Calculated properties

CsPdRbSe<sub>2</sub> (Imm2), neutral vacant rubidium site, relative to the pure elements, supercell of 35 atoms / r²SCAN / ΔE<sub>f</sub>: 2.42 eV
KRbU2O6 (Fm-3m), neutral Rb vacancy, 40-atom cell / GGA-PBEsol / mean outward NN displacement Δr around the defect: 0.053 Å / maximum atomic displacement in the host lattice: 0.053 Å
CaPtP (P213), neutral P vacancy, 24-atom cell, from the pure elements / r²SCAN / ΔE<sub>f</sub>: 2.96 eV
Ga2Al2PAs3 (Cm), neutral Ga vacancy (site 3 of 3), 32-atom cell, from the pure elements / SevenNet-l3i5 (machine-learned potential) / ΔE<sub>f</sub>: 2.41 eV
AsC<sub>2</sub>SbTa<sub>4</sub>(11-20) surface (P-6m2), film thickness 8.3 Å / GGA-PBEsol / density of states within about 0.2 eV of the Fermi energy: 0.606 states/eV per atom
Ge<sub>2</sub>SiTi<sub>6</sub> (P31m), antimony at the silicon position, on 1 of 6 sublattice sites / r²SCAN+SOC / substitution energy: 1.39 eV
Ba<sub>4</sub>I<sub>2</sub>PdSe (P2/m) / r²SCAN / cell parameter a: 8.287 Å / unit-cell parameter b: 4.675 Å / unit cell dimension c: 8.767 Å
ZrSn2S6 (P-31m) / HISS+SOC / calculated direct band gap: 2.125 eV / harmonic mean of the directional hole effective masses: 0.936 m₀
CNb<sub>2</sub> (P-3m1), oxygen at the carbon position, on 1 of 9 sublattice sites / r²SCAN / density of states within about 0.4 eV of the Fermi energy: 0.404 states/eV per atom
Au<sub>4</sub>Cu (I4/m) / GGA-PBEsol / K<sub>0</sub>: 173 GPa
Mo<sub>6</sub>Ta<sub>5</sub>Zr (C2/m), neutral vacant tantalum site (site 3 of 3), relative to the pure elements, supercell of 24 atoms / SevenNet-l3i5 (machine-learned potential) / ΔE<sub>f</sub>: 3.29 eV
PtAg5 (P-62m), (10-10) surface, 8.5 Å film / PET-OMAD-S (machine-learned potential) / surface energy: 1.20 J/m2